When Li<sub>5</sub>Cu<sub>2</sub>Fe<sub>5</sub>O<sub>12</sub> (Imm2, no. 44) is calculated with r2SCAN+U+rVV10, the density is 4.84 g/cm³ and the energy above competing phases is 33 meV/atom.
When SrB<sub>2</sub>O<sub>4</sub> (Pbcn, no. 60) is calculated with r²SCAN, the density is 3.35 g/cm³, the energy above competing phases is -12 meV/atom and the cohesive energy is 6.54 eV/atom.
When B2Fe3Ho (No. 191) is calculated with r2SCAN+rVV10, the density is 8.52 g/cm³, the energy above competing phases is 78 meV/atom and the states at Fermi level is 0.44 per eV per atom.
When La<sub>4</sub>Te<sub>7</sub> (P-4b2, no. 117) is calculated with r2SCAN+rVV10, the density is 6.48 g/cm³, the energy above competing phases is 16 meV/atom, the cohesive energy is 4.87 eV/atom and the states at Fermi level is 0.14 per eV per atom.
When InAlSb<sub>2</sub> (I-42d, no. 122) is calculated with r2SCAN+rVV10, the density is 5.05 g/cm³, the energy above competing phases is -2 meV/atom and the cohesive energy is 3.22 eV/atom.
We ran r²SCAN on BiSc3Te2 (R-3m) and found that its density is 6.31 g/cm³, its energy above competing phases is 5 meV/atom, its cohesive energy is 4.33 eV/atom and its states at Fermi level is 0.45 per eV per atom.
We ran r2SCAN+rVV10 on AgTaWO<sub>6</sub> (Ima2, no. 46) and found that its density is 6.86 g/cm³, its energy above competing phases is 63 meV/atom and its cohesive energy is 6.35 eV/atom.
We ran r²SCAN on Ni5SnAs2 (Immm) and found that its density is 8.70 g/cm³, its energy above competing phases is 34 meV/atom, its cohesive energy is 4.23 eV/atom and its states at Fermi level is 0.64 per eV per atom.
When BaCaSn (Pnma) is calculated with r2SCAN+rVV10, the density is 4.36 g/cm³, the energy above competing phases is -58 meV/atom and the cohesive energy is 3.46 eV/atom.
We ran r²SCAN on CuZn<sub>2</sub>AlTe<sub>4</sub> (I-4, no. 82) and found that its density is 5.44 g/cm³, its energy above competing phases is 1 meV/atom and its cohesive energy is 2.93 eV/atom.
When Mn<sub>4</sub>RuAl<sub>5</sub> (P4/m, no. 83) is calculated with r²SCAN, the density is 5.46 g/cm³, the energy above competing phases is 57 meV/atom, the cohesive energy is 4.09 eV/atom and the states at Fermi level is 0.49 per eV per atom.
We ran r2SCAN+rVV10 on ZnInAsSe (R3m) and found that its density is 5.44 g/cm³, its energy above competing phases is 49 meV/atom and its cohesive energy is 3.07 eV/atom.
When Mn<sub>4</sub>FeGa<sub>5</sub> (P4/mmm, no. 123) is calculated with r²SCAN, the density is 7.48 g/cm³, the energy above competing phases is 17 meV/atom, the cohesive energy is 3.37 eV/atom and the states at Fermi level is 0.39 per eV per atom.
When Sc<sub>5</sub>Co<sub>4</sub>Ag (P4/mmm, no. 123) is calculated with r²SCAN, the density is 5.74 g/cm³, the energy above competing phases is 2 meV/atom, the cohesive energy is 4.50 eV/atom and the states at Fermi level is 0.36 per eV per atom.
We ran r²SCAN on CaFe2O4-type BaHo<sub>2</sub>O<sub>4</sub> and found that its density is 8.23 g/cm³ and its energy above competing phases is -3 meV/atom.
When B1 BaTe is calculated with r²SCAN, the density is 4.99 g/cm³, the energy above competing phases is -312 meV/atom and the cohesive energy is 4.27 eV/atom. Experiment gives BaTe (Fm-3m) a density of 5.13 g/cm³ (298 K) and a cohesive energy of 3.66 eV per atom (heats of formation).